Simulation summary

Formula; Symmetry; System; Theory; Remark; Hall carrier density at 295 K from the absolute value of the average Hall coefficient [×10²² cm⁻³]; Hall mobility per nanometre of carrier mean free path (T = 295 K) [cm²/(V s)]
InPd2Hf2; P4/mbm; relaxed using the r2SCAN functional; r2SCAN + spin-orbit coupling + Boltzmann transport with a constant mean free path; "the same calculation in r2SCAN missed its lab check; so anisotropic that a polycrystal's value can lie far from the mean"; 2.62; 1.43
Zr3O; P6322; r2SCAN structure; LAK + Boltzmann transport with a constant mean free path; "the same calculation in r2SCAN missed its lab check; so anisotropic that a polycrystal's value can lie far from the mean"; 6.35; 0.441
CaBe2Ge2-type Ir2YSi2; -; relaxed using the r2SCAN functional; LAK + Boltzmann transport with a constant mean free path; "the same calculation in r2SCAN missed its lab check; so anisotropic that a polycrystal's value can lie far from the mean"; 2.25; 1.76
PdBa2P3; P21/c; structure optimized with r2SCAN, axes chosen so that c > b > a; r2SCAN + spin-orbit coupling + Boltzmann transport with a constant mean free path; "the same calculation in r2SCAN missed its lab check; without dispersion, so weakly bound layers or chains may lie too far apart; so anisotropic that a polycrystal's value can lie far from the mean"; 5.03; 0.248
Sn2CuLi2; I41/amd; relaxed using the r2SCAN functional; HSE06 + Boltzmann transport with a constant mean free path; the same calculation in r2SCAN missed its lab check; 1.14; 3.07
MgCd; Pmma; r2SCAN structure, axes b < a < c; LAK + Boltzmann transport with a constant mean free path; the same calculation in r2SCAN missed its lab check; 3.27; 1.43
SnLa; Cmcm; structure optimized with r2SCAN, axes chosen so that b > a > c; LAK + Boltzmann transport with a constant mean free path; "the same calculation in r2SCAN missed its lab check; so anisotropic that a polycrystal's value can lie far from the mean"; 1.70; 1.56
LaPt5; P6/mmm; r2SCAN structure; r2SCAN + spin-orbit coupling + Boltzmann transport with a constant mean free path; "the same calculation in r2SCAN missed its lab check; so anisotropic that a polycrystal's value can lie far from the mean"; 2.11; 2.29
ZnZr2; I4/mmm; relaxed using the r2SCAN functional; PBEsol + Boltzmann transport with a constant mean free path; "the same calculation in r2SCAN missed its lab check; the lattice has imaginary phonons at 295 K in one or more functionals"; 8.22; 0.751
ZrKS2; R-3m; relaxed using the r2SCAN functional; r2SCAN + Boltzmann transport with a constant mean free path; "this method missed its lab check; the lattice has imaginary phonons at 295 K in one or more functionals; so anisotropic that a polycrystal's value can lie far from the mean"; 1.77; 1.76
Ta2B; I4/mcm; relaxed using the r2SCAN functional; LAK + Boltzmann transport with a constant mean free path; "the same calculation in r2SCAN missed its lab check; the lattice has imaginary phonons at 295 K in one or more functionals; so anisotropic that a polycrystal's value can lie far from the mean"; 16.6; 0.305
hcp Pb; -; relaxed using the r2SCAN functional; r2SCAN + Boltzmann transport with a constant mean free path; "this method missed its lab check; the bands' parts of the mean Hall coefficient nearly cancel, so unequal scattering could change even its sign"; 23.0; 0.317
AlAu2Zr3; Fd-3m; relaxed using the r2SCAN functional; LAK + Boltzmann transport with a constant mean free path; the same calculation in r2SCAN missed its lab check; 1.07; 1.92
Sn2Cu5Te7; C2; r2SCAN-relaxed structure, b < c < a; LAK + Boltzmann transport with a constant mean free path; "the same calculation in r2SCAN missed its lab check; without dispersion, so weakly bound layers or chains may lie too far apart"; 0.375; 3.79
SrLiGe2; Pnma; DFT-r2SCAN optimised structure, b0 < a0 < c0; r2SCAN + spin-orbit coupling + Boltzmann transport with a constant mean free path; "the same calculation in r2SCAN missed its lab check; so anisotropic that a polycrystal's value can lie far from the mean"; 1.31; 1.49
PdLi2H2; I4/mmm; relaxed using the r2SCAN functional; r2SCAN + Boltzmann transport with a constant mean free path; "this method missed its lab check; so anisotropic that a polycrystal's value can lie far from the mean"; 1.02; 1.65